BaO₆SrZr₂ in P4/mmm | GGA-PBEsol | ΔH_f -3.37 eV per atom
MoSe₈TiZr₂ in P2/m | DFT-LDA (remark: doubtful: it includes the strain energy of another functional's geometry) | ΔH_f -1.03 eV per atom
AlAs₃GaIn₂Sb in Amm2, Amm2 configuration, 100% heteroatomic pairs | GGA-PBEsol | ΔH_f -0.21 eV per atom
HfSi₄V₂Zr in Pm | PET-OMat-S (machine-learned potential) | ΔH_f -0.61 eV per atom
Co₄Si₄VZr in C2/m | GGA-PBEsol | ΔH_f -0.63 eV per atom
V6CoNi in Pm-3 | r2SCAN meta-GGA (remark: doubtful: it includes the strain energy of another functional's geometry) | ΔH_f -0.16 eV per atom
Hg₂SSe in Amm2 | SevenNet-l3i5 (machine-learned potential) (remark: doubtful: it includes the strain energy of another functional's geometry) | ΔH_f 0.05 eV per atom
Al₂N₅Sc₂Y in I4mm | vdW-DF-C09 | ΔH_f -1.88 eV per atom
Mo₂O₃S₃ in C2/m | GGA-PBE (remark: doubtful: it includes the strain energy of another functional's geometry) | ΔH_f -0.93 eV per atom
KLaO₆Ti₂ in Amm2 | GGA-PBE | ΔH_f -3.05 eV per atom
AlN₂Sc in R3̄m | GGA-PBE (remark: doubtful: it includes the strain energy of another functional's geometry) | ΔH_f -1.48 eV per atom
AlC₃W₄ in P6₃/mmc | MACE-MPA-0 (machine-learned potential) | ΔH_f 0.05 eV per atom